First-principles data

HSE06 predicts that Ca3PdCu (P21/m) has a density of states within about 0.2 eV of the Fermi level of 0.391 states/eV per atom.
PBEsol gives Fe7Ni3 (C2/m) a formation energy of 0.04 eV/atom.
OFR2 gives palladium at the nickel position (next to 12 Ni) in CoNi7 (Fm-3m) (substitution level 1/28) a density of states within about 0.4 eV of the Fermi level of 1.291 states/eV per atom, a spin polarisation near the Fermi level of -71.99 %, a net spin moment of the cell of 25.12 μB and a largest spin moment on one atom of 1.779 μB.
r2SCAN predicts that a neutral vacancy on the sulfur sublattice (site 1 of 2) in Hf4S2Se5Te (P3m1) (48-atom supercell, elemental reference states) (remark: doubtful: it includes the strain energy of another functional's geometry) has a formation energy of 4.69 eV.
PBEsol predicts that the (11-20) surface of HgIn4P4S (R3m) (8.3 Å film) has a surface energy of 0.58 J/m2.
PBEsol predicts that IrRh2NiAl4 (R-3m) has a formation energy of -0.91 eV/atom.
PBEsol gives a neutral O interstitial in HgZnSe2 (P-4m2) (32-atom cell, from the pure elements) a formation energy of -0.04 eV.
r2SCAN gives a neutral Te-on-Zn antisite (next to 1 S and 3 Te) in Zn8SSeTe6 (Pmm2) (32-atom cell, from the pure elements) a formation energy of 3.52 eV.